DFT results

AuGa12PtSr2 (I4/mmm, tetragonal)
functional: PET-OMAD-S (machine-learned potential)
G_H: 22.44 GPa
polycrystalline Young's modulus (Hill): 60.53 GPa
elastic tensor component C11: 91.17 GPa
elastic tensor component C12: 51.31 GPa
elastic tensor component C13: 56.19 GPa
elastic tensor component C33: 90.30 GPa

Mg2LaSmCu4 (P-6m2), +0.5% uniaxial strain along [0001]
functional: HSE06
computed band-gap energy: 0.00 eV

Ca2GeS4 (P21/m)
functional: HSE06
computed E_g (direct): 3.384 eV

BaCu2FeS4 (I-42m, tetragonal)
functional: AM05
net magnetic moment μ: 0.50 μB/atom